Simulation summary

| crystal | method | remark | result |
|---|---|---|---|
| gas-phase reaction YCp3(NH3) → YCp3 + NH3 | ωB97M(2)//PBE0-D3(BJ) | not checked against measurements | bond-breaking enthalpy at 298 K 77.1 kJ mol⁻¹ |
| gas-phase reaction ZnEt2(NH3) → ZnEt2 + NH3 | PBE0-D3(BJ) | not checked against measurements | bond-breaking enthalpy at 298 K 31.1 kJ mol⁻¹; molar reaction entropy Δ_rS_m at 298 K and 1 bar 135 J/(mol K) |
| gas-phase reaction Mg(OiPr)2 → Mg(OiPr) + OiPr | ωB97M-V//PBE0-D3(BJ) | not checked against measurements | bond-breaking enthalpy at 298 K 400.3 kJ mol⁻¹; ΔG_rxn at 298 K and 1 bar 351 kJ mol⁻¹; ΔG_rxn at 500 K and 1 bar 314 kJ mol⁻¹; ΔG_rxn at 700 K and 1 bar 278 kJ mol⁻¹ |
| gas-phase reaction LaCl → La + Cl | r2SCAN-D4//PBE0-D3(BJ) | not checked against measurements; a ground state's spin is unsure; spin-orbit coupling is treated only roughly | bond-breaking enthalpy at 298 K 507.6 kJ mol⁻¹ |
| the gas-phase reaction ZnMe(NHtBu) → ZnMe + NHtBu | r2SCAN-D4//PBE0-D3(BJ) | not checked against measurements | bond-breaking enthalpy at 298 K 308.8 kJ mol⁻¹ |
| gas-phase reaction Co(MeCp)2 → Co(MeCp) + MeCp | CCSD(T)//PBE0-D3(BJ) | not checked against measurements; a ground state's spin is unsure; a large T1 diagnostic; the program warned about an electronic state | bond-breaking enthalpy at 298 K 437.0 kJ mol⁻¹ |
| the gas-phase reaction Si(NMe2)3(OSiH3) → Si(NMe2)2(OSiH3) + NMe2 | ωB97M(2)//PBE0-D3(BJ) | not checked against measurements | bond-breaking enthalpy at 298 K 426.4 kJ mol⁻¹ |
| gas-phase reaction BF2Cl → BF2 + Cl | PBE0-D3(BJ) | not checked against measurements | bond-breaking enthalpy at 298 K 503.2 kJ mol⁻¹; molar reaction entropy Δ_rS_m at 298 K and 1 bar 136 J/(mol K) |
| gas-phase reaction GeCl3(NCO) → GeCl3 + NCO | ωB97M(2)//PBE0-D3(BJ) | not checked against measurements | bond-breaking enthalpy at 298 K 390.8 kJ mol⁻¹ |
| gas-phase reaction In(OAc)3 → In(OAc)2 + OAc | ωB97M-V//PBE0-D3(BJ) | not checked against measurements | bond-breaking enthalpy at 298 K 412.1 kJ mol⁻¹; ΔG_rxn at 298 K and 1 bar 355 kJ mol⁻¹; ΔG_rxn at 500 K and 1 bar 314 kJ mol⁻¹; ΔG_rxn at 700 K and 1 bar 274 kJ mol⁻¹ |
| the gas-phase reaction WF5(NEt2) → WF5 + NEt2 | ωB97M(2)//PBE0-D3(BJ) | not checked against measurements | bond-breaking enthalpy at 298 K 316.6 kJ mol⁻¹ |
| gas-phase reaction TaO(NEtMe)3 → TaO(NEtMe)2 + NEtMe | PBE0-D3(BJ) | not checked against measurements | bond-breaking enthalpy at 298 K 368.9 kJ mol⁻¹; molar reaction entropy Δ_rS_m at 298 K and 1 bar 209 J/(mol K) |